Calculated properties

1. ordered Hf0.5Zr0.5O2 (#7), C_{O}–Sr_{Hf} pair, polar orthorhombic phase, Hf and Zr in alternate (001) planes, charge -1, spin 1/2, on the O site with 2 Hf and 1 Zr at a mean 2.11 Å, about C1 symmetry, nucleus: Zr with 7 O at 2.05 to 2.30 Å, 3.55 Å from the atom with the most spin: r²SCAN on HSE06 geometries (remark: the isotropic part lacks core polarization; in a test radical the isotropic part was over 25% off the all-electron value) ⁹¹Zr dipolar hyperfine term T (A∥ = a_iso + 2T) -1.30 MHz
2. α-cristobalite SiO2(101) with 4.9 single silanols per nm², band of the rock of CH3 bonded to Si (the 3rd highest in wavenumber of 3 such; one mode per cell) at the reacting site before the step O-SiMe3* + MgCp2 → O-Mg(C5H5)* + Si(C5H5)Me3 (earlier: SiMe3(NMe2) binds at O-H and loses NMe2 as HNMe2), 1.6 nm² cell: r²SCAN+rVV10 (remark: not checked against measurements; less sure, as it couples to atoms that were held) per-cell infrared absorption intensity for light polarized normal to the surface 0.1 km/mol
3. Si(100)-2×1 with the dangling bond of every dimer atom saturated by one H, etch step I2(g) → I (held as an anion, near the surface but with no covalent bond to it) + I (on a further Si), with the surface's Si-Si parted, and Si-H formed (the first reaction of I2 near the Si-Si back bond of (*Si)SiI3; once the site has reacted with 2 HI), supercell cross-section 1.18 nm²: r²SCAN+rVV10 (remark: the saddle covers only part of the step) ΔZPE‡ (relative to the adsorbed state) 0.00 eV, ZPE correction to the transition-state energy relative to the separated reactants 0.01 eV
4. ZrSiO4 (I41/amd), N on O's site next to a vacancy of O, charge 0, spin 1/2, about Cs symmetry, nucleus: Zr with 6 O at 2.07 to 2.27 Å and 1 N at 2.12 Å, 3.06 Å from the atom with the most spin: DD-PBE0 on HSE06 geometries (remark: this charge is never the stable one) ⁹¹Zr quadrupole coupling constant CQ -42.7 MHz, local spin population from Voronoi analysis 0.046 electrons
5. β-Si3N4 (P63/m), Mg on Si's site next to Si on N's site, charge +3, on the N site with 3 Si at 1.73 to 1.74 Å, atom: Mg with 6 N at 2.24 to 2.82 Å and 2 Si at 2.89 Å, part of the defect: r2SCAN meta-GGA (remark: the vacancy's electrons may be shared out unevenly) QTAIM atomic charge of Mg in the ground state 1.69 e
6. gaseous SbH2(OtBu), name: (tert-butoxo)dihydridoantimony: r²SCAN-D4//ωB97X-D3(BJ) (remark: not checked against measurements; the ion is at best metastable) adiabatic ionization energy (AIE) 8.40 eV
7. O interstitial defect in the vicinity of the monoclinic HfO2(001)/a-SiO2 interface, 0.3 Å into the monoclinic HfO2 from interface 2, bonded to 2 O at charge +2, bonded to 2 Hf + 1 Si at charge -2: TASK (remark: one site in one model; the same calculation in HSE06 missed its lab check) effective correlation energy U for defect charge q = -1 -0.55 eV
8. reaction Ru(CH3)Cp(CO)2* → Ru(CH2)Cp(CO)2* + H* on Ru(0001) precovered with 7.5 CO per nm², cell cross-section 1.59 nm^2: RPBE//rev-vdW-DF2 transition-state energy relative to the gas-phase reactant 1.88 eV, ΔETS relative to the clean surface (gas-phase reference for both) 1.90 eV
9. MFM capacitor at V = 0 (film: Pca21 Hf0.5Zr0.5O2 (001), both electrodes: TiC (111) with C termination), 8 cation planes thick, ordered alloy, rock-salt TiC strained to fit the film, single domain, polarization counted from cubic fluorite: PBEsol on r²SCAN+rVV10 geometries (remark: not checked against measurements; an electrode reconstructed; an interface reacted) out-of-plane electric field in the film (negative when opposite to the polarization) 2.7 MV/cm
10. O at the Σ17 (530)[001] symmetric tilt grain boundary in bcc W, one solute atom per 0.88 nm²: r2SCAN meta-GGA (remark: not checked against measurements) segregation energy to the free surface from an interstitial site in bulk tungsten, solute left where cleavage leaves it (negative if bound) -5.32 eV
11. Ge(100)-(2×1), with one H on each dimer atom, F atom (in F2N; bonded to N; one of 2 alike) of reacted NF3 (split into F2N (on Ge) and F (on Ge)), coverage 0.78 per nm²: r²SCAN on r²SCAN+rVV10 geometries (remark: other products may be lower) atoms-in-molecules (AIM) charge on F in the ground state -0.37 e
12. AlN(10-10), with one NH2 on each top Al and one H on each top N, C atom (in CH6AlN2; bonded to 3 H and Al) of the adsorbed product of the step N-AlMe2* + N2H4 → N-AlMe(NHNH2)* + CH4 (earlier: AlMe3 monomer binds at N-H and loses Me as CH4), coverage 1.08 per nm²: HSE06 ΔSCF on r²SCAN+rVV10 geometries (remark: not checked against measurements; the product may have lower forms) C 1s core-level shift with respect to C bound to 3 H and Al in gaseous TMA -1.61 eV
13. clean GaN (10-10), reaction NH3(g) → NH2* + H* (dissociative adsorption; NH2 goes to the B atom and H to the N atom) at two bonded surface atoms (bare B and bare N), periodic surface cell, 1.32 nm²: transition-state theory on r²SCAN+rVV10 (remark: this method missed its lab check on barriers; a higher saddle may lie on the way; the adsorbed state is at another site) log k (base 10, s⁻¹) referenced to the adsorbed state, T = 700 °C 4.4, log k (base 10, s⁻¹) referenced to the adsorbed state, T = 900 °C 5.9, log k (base 10, s⁻¹) referenced to the adsorbed state, T = 1100 °C 7.0
14. SiCl3 adsorbed on Si-terminated PtSi(011) (axes b < a < c) with 5.1 Cl per nm² adsorbed beforehand, cell cross-section 1.58 nm^2: r²SCAN+rVV10//rev-vdW-DF2 (remark: the same calculation in rev-vdW-DF2 missed its lab check on clean surfaces; the surface itself rearranges; the layer rearranges into a higher form than its reference, and a lower one may exist) E_f [HCl(g)/SiH4(g)/H2(g) reference] -2.14 eV, ΔE_ads relative to the clean surface (positive = weaker adsorption) 1.62 eV
15. the aqueous cleavage of the Hf-N bond of Hf(OH)3-NH2 (a cluster model of the oxidised surface of a nitride of Hf) by HF2⁻, 3 further explicit waters, etchant at 1 mol/L, a path on which the metal first binds the new group: LC-ωPBE-D3(BJ)/SMD//B3LYP-D4 (remark: this method missed its lab check; includes the metal's uptake of water; the metal may hold too few waters) G(product complex) − G(separated reactants) at 25 °C -172.6 kJ mol⁻¹
16. Ge vacancy near the interface of pseudomorphic Ge on Si(001), 4-fold Ge-coordinated site in Ge, 2.2 Å away from interface 1, EF = EV(Ge), μ from elemental Ge: r2SCAN meta-GGA (remark: one site in one model; not checked against measurements) formation energy, charge state 0 1.83 eV, formation energy, charge state -1 1.67 eV, formation energy, charge state -2 1.74 eV
17. initially clean amorphous InGaZnO4 after adsorption of 6.0 HCl/nm², 1.16 nm^2 surface supercell: r²SCAN+rVV10 (remark: a rebuilt layer, which a real surface needn't reach; one patch of a glass that a learned potential made) vacuum-level shift ΔE_vac from the unmodified surface, with the slab-interior potential as reference 0.38 eV
18. uncovered amorphous Al2O3 surface, one impact of a neutral 5 eV H atom, 0° off-normal, 0 K slab, initial line of flight 0.79 Å from O (z = 0.6 Å) and 0.88 Å from Al (z = 1.2 Å), depth z positive into the slab from the outermost host atom: r²SCAN molecular dynamics (remark: one trajectory, not a mean; a learned potential made the glass) slab kinetic energy at 12.9 fs 0.82 eV, slab kinetic energy at 15.3 fs 0.62 eV, slab kinetic energy at 17.7 fs 0.40 eV, slab kinetic energy at 20 fs 0.31 eV, slab kinetic energy at 22.3 fs 0.35 eV, slab kinetic energy at 65.2 fs 0.78 eV
19. diamond(100)-(2×1):F, one F on each dimer atom, etch step H(g) → H (on its neighbour C), with the surface's C-C parted (the first reaction of H• near the C-C back bond of (*C)2(*CF)CF), 1.01 nm^2 surface supercell: transition-state theory on ωB97M-V//r²SCAN+rVV10 with a CCSD(T) cluster correction (remark: this method missed its lab check on barriers; a higher saddle may lie on the way; another bond may react more easily; semilocal DFT tends to lower or remove radicals' barriers) log10 of the rate of passing over the activation barrier in s⁻¹ per available site, gas reactant at 1 Torr, 25 °C -25.1, log10 of the rate of passing over the activation barrier in s⁻¹ per available site, gas reactant at 1 Torr, 250 °C -12.3, log10 of the rate of passing over the activation barrier in s⁻¹ per available site, gas reactant at 1 Torr, 600 °C -5.5
20. single titanium atom on the (100) face of nickel: transition-state theory on r²SCAN+rVV10 with RPBE's prefactor (remark: this method missed its lab check on barriers; the prefactor is assumed, and may be tenfold off) Γex per path for adatom exchange with a surface atom at 25 °C 4.4e-08 s⁻¹, Γex per path for adatom exchange with a surface atom at 100 °C 0.00042 s⁻¹, Γex per path for adatom exchange with a surface atom at 250 °C 15 s⁻¹, Γex per path for adatom exchange with a surface atom at 400 °C 4900 s⁻¹
21. gaseous SnCl2(OMe2), name: dichloro(dimethyl ether)tin: binary-encounter-Bethe (BEB) theory on G0W0 levels//ωB97X-D3(BJ) (remark: not checked against measurements) total electron-impact ionization cross section at 70 eV 19.2 Å², total electron-impact ionization cross section at 100 eV 18.3 Å², total electron-impact ionization cross section at 200 eV 14.1 Å², total electron-impact ionization cross section at 500 eV 8.10 Å², total electron-impact ionization cross section at 1000 eV 4.87 Å²
22. abstraction WO2Cl2(g) + SiCl3(g) → WO2Cl(g) + SiCl4(g): CCSD(T)//ωB97X-D3(BJ) (remark: the same calculation in ωB97M-V missed its lab check on transition metals' reaction enthalpies; strong spin-orbit coupling is left out) ΔrH(298 K) -14.2 kJ mol⁻¹
23. gaseous Mg(EtCp)(NH2)⁺, doublet, cation of: amido(ethylcyclopentadienyl)magnesium: ωB97X-D3(BJ) Hirshfeld charge of the magnesium atom 0.67 e, Hirshfeld charge of the ethylcyclopentadienyl group 0.01 e, amido ligand charge (Hirshfeld) 0.32 e, Hirshfeld spin population on the Mg atom 0.03, summed Hirshfeld spin population over the EtCp ligand atoms 0.02, Hirshfeld spin density on the amido ligand 0.95
24. WC (P-6m2), Au migration by the interstitial mechanism: PBEsol on r²SCAN geometries (remark: not checked against measurements) Em in the (001) plane 2.55 eV, upper-bound activation energy for migration in three dimensions 4.58 eV, dissolution energy of Au at the rate-limiting saddle point (reference: bulk gold) 15.72 eV, ΔE (true interstitial − most stable form, on a host atom's site) 1.30 eV, migration barrier for purely interstitial diffusion, without occupying a host lattice site 4.84 eV